Formula & Symmetry & Case & Theory & Remark & Result \\
\hline
ZrSe5 & Cmcm, orthorhombic & uniaxially strained by -2.4% along [001] & optPBE-vdW & doubtful & lowest zone-center optical phonon frequency (negative if imaginary) -39.42 cm^-1 \\
Co4NiPtGa6 & I4/mmm & at 15 GPa & PET-OMat-S (machine-learned potential) & - & lowest zone-center optical phonon frequency (negative if imaginary) 80.87 cm^-1 \\
CaFCl & R-3m, rhombohedral & - & LC-ωPBE & - & calculated energy gap 12.56 eV \\
A15 V3Ir & - & - & MS0 & - & density of states within about 0.2 eV of the Fermi energy 0.438 states/eV per atom \\
ordered In0.5Al0.5BP2 & Pmm2, orthorhombic & - & r2SCANh & - & calculated minimum direct band gap 1.236 eV \\
Ca2ZnIn3 & Cm, monoclinic & - & DFT-r2SCAN & - & volume 25.4 A^3/atom \\
sodium diselenide & C2/m, monoclinic & at the lattice parameters of NaS & DFT-HSE06 & - & nearest-neighbor distance averaged over all atoms 2.607 Å; average Se-site bond length (first coordination sphere) 2.369 Å \\
Mo4WRu & P4/mmm, tetragonal & at the lattice parameters of Ta4WRu & DFT-PBEsol & - & density of states within about 0.2 eV of the Fermi energy 1.034 states/eV per atom; Drude ħω_p (rms average over x, y and z) 4.462 eV; intraband plasma energy for polarisation parallel to the basal plane 4.748 eV; intraband plasma frequency ω_p (E ∥ c) 3.827 eV; direction-averaged ρλ 10.36 10⁻¹⁶ Ω m²; in-plane ρλ product 8.718 10⁻¹⁶ Ω m² \\
PNO & Cc & -1.5% biaxial strain in the (001) plane & DFT-r2SCAN & - & lowest zone-center optical phonon frequency (negative if imaginary) 232.1 cm^-1; directionally averaged lattice thermal conductivity κ_L at 300 K 58.16 W/m·K; isotopically pure lattice thermal conductivity κ_pure at 300 K, averaged over x, y and z 58.23 W/m·K \\
ordered KCd0.5Hg0.5Sb & P-6m2, hexagonal & - & PET-MAD-S 1.6 (machine-learned potential) & - & K_0 25 GPa \\
ordered NaBeAs0.25P0.75 & Imm2, orthorhombic & - & DFT (LDA) & - & volume 16.6 A^3/atom \\
NaLiGeF6 & P312, trigonal & - & AK13 & - & electron effective mass m* 1.78 mₑ \\